DFT results

We ran PBEsol+SOC on orthorhombic TiMo (Cmmm) (at 8 GPa) and found that its calculated E_g is 0.0 eV. When B3 AlP is calculated with PET-MAD-S 1.6 (machine-learned potential), the polycrystalline shear modulus in the Voigt-Reuss-Hill approximation is 47.76 GPa, the VRH-averaged elastic modulus E is 119.4 GPa, the elastic modulus C11 is 122.4 GPa, the elastic modulus C12 is 58.39 GPa, the elastic modulus C44 is 62.46 GPa and the Poisson's ratio ν_H in the Hill approximation is 0.250. When rhombohedral MgSnN2 (R3m) is calculated with SevenNet-0 (machine-learned potential), the formation energy per atom is -0.3 eV per atom. When hexagonal Pt2Si (P63/mmc) (at 20 GPa) is calculated with DFT-r2SCAN, the mean density of states in a window of roughly ±0.2 eV centred on E_F is 0.420 states/eV per atom. When orthorhombic Ta2NbPO10 (Amm2) (in the Ta2NbVO10 lattice) is calculated with DFT-PBE, the mean NN distance is 1.767 Å and the ⟨d⟩ from the P site to its 3 NNs is 1.562 Å. We ran PBE+rVV10L on trigonal ordered ZnSe0.5Te0.5 (P3m1) and found that its bulk modulus is 51 GPa. We ran DFT-PBE on HfN (Fm-3m) (on the lattice of TiN) and found that its mean density of states in a window of roughly ±0.2 eV centred on E_F is 0.248 states/eV per atom, its average electron speed at the Fermi level is 12.67 10⁵ m/s, its polycrystalline shear modulus in the Voigt-Reuss-Hill approximation is 257.0 GPa, its VRH-averaged elastic modulus E is 672.9 GPa, its elastic modulus C11 is 1338 GPa and its elastic modulus C12 is 212.4 GPa. Experimentally, unstrained HfN (cubic, Fm-3m) has a shear modulus of 202 GPa. Experimentally, unstrained HfN (rock salt, Fm-3m) has a Young's modulus of 411 GPa. When orthorhombic GeSi4C4Sn (Imm2) is calculated with DFT-r2SCAN (remark: doubtful: it includes the strain energy of another functional's geometry), the formation energy per atom is 0.2 eV per atom.